formula, case, method, remark, "final-state energy on the reaction path, measured from the unreacted neutral site and isolated H2O [eV]"
an O vacancy near the interface of SiO2 on the polar faces of 4H-SiC, "2.6 Å into the amorphous SiO2 from interface 2, the C face, (000-1), of 4H-SiC against SiO2, total charge 0, reaction: Si-Si + H2O → Si-OH + H-Si", r²SCAN+rVV10, one path at one site in one model; not checked against measurements, -2.24